When Pd3Pb2S2 in Imma is calculated with r2SCAN meta-GGA, the formation energy per atom is -0.47 eV/atom.
When RbAu3O2 in P-3m1 is calculated with GGA-PBE, the formation energy per atom is -0.39 eV/atom.
When Ba4Cu3MnO12 in Im-3m is calculated with r2SCAN meta-GGA, the formation energy per atom is -1.69 eV/atom.
When Cs3Fe2Cl9 in P63/mmc is calculated with r2SCAN+U+rVV10, the formation energy per atom is -1.70 eV/atom.
When MnAu2Zn in Fm-3m is calculated with GGA-PBE, the formation energy per atom is -0.13 eV/atom.
We ran r2SCAN meta-GGA on PaRh2Ga in Fm-3m and found that its formation energy per atom is -0.69 eV/atom.
When YOsIrSi in F-43m is calculated with r2SCAN+rVV10, the formation energy per atom is -0.27 eV/atom.
When LaPd2Si2 in I4/mmm is calculated with r2SCAN meta-GGA, the formation energy per atom is -0.96 eV/atom.
When MnInAs in P4/nmm is calculated with GGA-PBE, the formation energy per atom is -0.05 eV/atom.
We ran r2SCAN meta-GGA on Be6B2O9 in C2 and found that its formation energy per atom is -2.80 eV/atom.
We ran r2SCAN meta-GGA on LiAg in Pmmn and found that its formation energy per atom is -0.14 eV/atom.
We ran r2SCAN+rVV10 on (SBr3)(BBr4) in Pc and found that its formation energy per atom is -0.24 eV/atom.
We ran r2SCAN meta-GGA on ThB2C2 in P4/mbm and found that its formation energy per atom is -0.45 eV/atom.
We ran r2SCAN meta-GGA on KMnH3 in Cmcm and found that its formation energy per atom is -0.15 eV/atom.
When La3Mg2SbO9 in P1 is calculated with r2SCAN meta-GGA, the formation energy per atom is -3.10 eV/atom.
When TaMo3Be8 in P3m1 is calculated with r2SCAN meta-GGA, the formation energy per atom is -0.33 eV/atom.